Computed values

Ba$_2$V$_2$Te$_2$O$_{11}$ (space group P2$_1$/m) by optB88-vdW => energy of formation -2.39 eV per atom